DFT results

[rev-vdW-DF2] GeScSb3Te7 (P3m1): ρ = 6.119 g cm⁻³, avg. NN distance rNN = 2.978 Å, lattice parameter a = 4.255 Å, cell length c = 23.82 Å, average Sc-site bond length (6 nearest neighbors) = 2.957 Å
[DFT-PBEsol] Nb3Ti2N5 (I4/mmm): ρ = 7.337 g cm⁻³, avg. NN distance rNN = 2.129 Å, lattice parameter a = 3.053 Å, cell length c = 21.58 Å, average Nb-site bond length (6 nearest neighbors) = 2.175 Å
[DFT-PBE] In3B4As3Sb4 (R3m): ρ = 5.689 g cm⁻³, avg. NN distance rNN = 2.336 Å, lattice parameter a = 3.958 Å, cell length c = 70.97 Å, average B-site bond length (4 nearest neighbors) = 2.335 Å
[DFT-PBE] rhombohedral GaAlO₃ (#146): ρ = 5.104 g cm⁻³, avg. NN distance rNN = 1.903 Å, lattice parameter a = 4.936 Å, cell length c = 26.77 Å
[DFT-PBEsol] CdPbO3 (R32): ρ = 8.708 g cm⁻³, avg. NN distance rNN = 2.197 Å, lattice parameter a = 5.713 Å, cell length c = 14.88 Å, average Pb-site bond length (6 nearest neighbors) = 2.213 Å
[DFT-PBEsol] trigonal GePbC (#156): ρ = 8.425 g cm⁻³, avg. NN distance rNN = 2.221 Å, lattice parameter a = 3.334 Å, cell length c = 11.96 Å, avg. 1NN shell distance (Pb site) = 2.268 Å
[DFT-PBE] trigonal TaWN₂ (#156): ρ = 13.00 g cm⁻³, avg. NN distance rNN = 1.978 Å, lattice parameter a = 3.052 Å, cell length c = 12.44 Å, average W-site bond length (4 nearest neighbors) = 2.057 Å
[DFT-PBEsol] trigonal Al₃NP₂ (#156): ρ = 2.579 g cm⁻³, avg. NN distance rNN = 2.131 Å, lattice parameter a = 3.605 Å, cell length c = 8.978 Å, avg. 1NN shell distance (Al site) = 2.206 Å